Calculated properties

Rb2CuV2O4(PO4)2 (No. 14) by r²SCAN -> electron effective mass m* 31.00 m_e
palladium platinum selenide PdPt2Se4 (No. 227) by r²SCAN -> Pd 4d partial density of states at the Fermi level per eV per Pd atom 0.30, Pt 5d partial density of states at the Fermi level per eV per Pt atom 0.091, Se 4p partial density of states at the Fermi level per eV per Se atom 0.16